Simulation summary

Crystal	Space group	Functional	Result
Fe4SnSb12	Im-3	DFT (r2SCAN)	minimum iron–antimony bond distance d_min 2.59 Å; minimum tin–antimony bond distance d_min 3.43 Å
Ir5Zn2AlB2	P4/mbm	DFT (r2SCAN)	atomic volume 12.6 Å^3/atom
Ge3La3Pt8	C2/m	DFT (r2SCAN)	density of states at the Fermi level 0.40 per eV per atom
CdO3Pb	Pnma	DFT (r2SCAN)	B0 146 GPa
AgHgSI	P212121	r2SCAN+rVV10	minimum mercury–sulfur bond distance d_min 2.37 Å; minimum silver–sulfur bond distance d_min 2.55 Å; minimum silver–iodine bond distance d_min 2.77 Å
Mn2VF8	I-42m	r2SCAN+U	300 K effective density of valence-band states NV 3.5e+20 cm^-3; spacing between the uppermost valence band and the next one of like spin 0.11 eV; energy distance to the opposite-spin VBM 2.50 eV
GaMg3Pd4	I4/mmm	DFT (r2SCAN)	minimum magnesium–palladium bond distance d_min 2.67 Å; minimum palladium–gallium bond distance d_min 2.67 Å
Sr2Zn5In	Cmcm	DFT (r2SCAN)	wavelength of the dip in R(λ) 460 nm; reflectivity at the bottom of the spectral dip 52 %
Ta6W	R-3	DFT (r2SCAN)	shear elastic modulus 74.6 GPa; elastic modulus (E) 201 GPa; Poisson ratio (ν) 0.35; density 17 g/cc; modulus of hydrostatic compression 216 GPa; universal anisotropy index (5G_V/GR + KV/KR − 6) 0.03
LaTiCo	P4/nmm	DFT (r2SCAN)	formation energy -0.10 eV/atom
Cu2Sr	I41/amd	DFT (r2SCAN)	wavelength of the dip in R(λ) 650 nm; reflectivity at the bottom of the spectral dip 55 %
cobalt chromite spinel	-	DFT (r2SCAN)	mean Co spin magnetic moment including the spin polarization it induces 2.86 μB; mean Cr spin magnetic moment including the spin polarization it induces 2.93 μB
AuI2K5O2	Pbam	r2SCAN+rVV10	electron effective mass along c 0.45 m_0; conduction-band effective mass along b 0.87 m_0; me* along a 2.1 m_0
AuHgS2Tl	P2/c	r2SCAN+rVV10	formation energy -0.22 eV/atom
CuGe2Ni3Sr2	P3m1	DFT (r2SCAN)	ε2^inter(0.5 eV) 35; ε2^inter(0.75 eV) 13; ε2^inter(1 eV) 8.3; ε2^inter(1.25 eV) 10; ε2^inter(1.5 eV) 13; ε2^inter(2 eV) 8.6
BaGe3	I4/mmm	DFT (r2SCAN)	smallest germanium–germanium separation d_min 2.48 Å; minimum barium–germanium bond distance d_min 3.45 Å
tetragonal mercury(II) oxide	-	DFT (r2SCAN)	density of states at the Fermi level 0.22 per eV per atom
Al8Sc3Ta	R3m	DFT (r2SCAN)	shear elastic modulus 93.4 GPa; elastic modulus (E) 218 GPa; Poisson ratio (ν) 0.17; density 4.27 g/cc; modulus of hydrostatic compression 110 GPa; universal anisotropy index (5G_V/GR + KV/KR − 6) 0.02
Fe4Hf3Ti	P4/mmm	DFT (r2SCAN)	density of states at the Fermi level with spin-orbit coupling 0.23 per eV per atom; cohesive energy per atom with spin-orbit coupling (SOC) 5.28 eV/atom
Al2GaTe3	C2/m	r2SCAN+rVV10	rate of change of the band gap with pressure -177 meV/GPa; computed band-gap deformation potential dE_g/d ln V 3.29 eV; computed hydrostatic deformation potential of the lowest direct gap (dE/d ln V) 2.32 eV; modulus of hydrostatic compression 18.6 GPa
CaLa2Te2	P4/mbm	r2SCAN+rVV10	density of states at the Fermi level with spin-orbit coupling 0.84 per eV per atom
Ag3Ba2Zn2	C2/m	DFT (r2SCAN)	ε2^inter(3 eV) 6.0; ε2^inter(5 eV) 3.6
Ni2PdZr2	P4/mbm	DFT (r2SCAN)	density of states at the Fermi level 0.63 per eV per atom
Bi14CrO24	P1	DFT (r2SCAN)	formation energy -1.37 eV/atom